DFT results

At the rev-vdW-DF2 level, rhombohedral PbBrI (R3m, #160) shows a cell volume per atom of 39.0 Å³/atom. According to SevenNet-0 (machine-learned potential), monoclinic Al4BP5 (Cm, #8) has a cell volume per atom of 18.8 Å³/atom. According to DFT (PBEsol), hexagonal NbMoN2 (P-6m2, #187) has a cell volume per atom of 10.1 Å³/atom. At the PET-OMAD-S (machine-learned potential) level, Pt4GeSi (C2/m) shows a cell volume per atom of 15.8 Å³/atom.